DFT results

Compound	Symmetry	System	Theory	ν_harm(¹⁸O) − ν_harm(¹⁶O) for isotopic substitution of the defect O [1/cm]
zinc-blende GaAs	F-43m	Mg on Ga's site next to O on As's site, charge -2, Cs symmetry, local vibrational mode: the highest of 3	DFT (r2SCAN)	-27.5